Computed values

* Ir3Ge7-type molybdenum antimonide, r2SCAN structure: r2SCAN + Boltzmann transport with a constant mean free path (remark: this method missed its lab check; the bands' parts of the mean Hall coefficient nearly cancel, so unequal scattering could change even its sign) apparent carrier concentration from the magnitude of the mean Hall coefficient at 295 K 5.27 ×10²² cm⁻³, Hall-effect mobility at 295 K per nm of carrier mean free path 0.522 cm²/Vs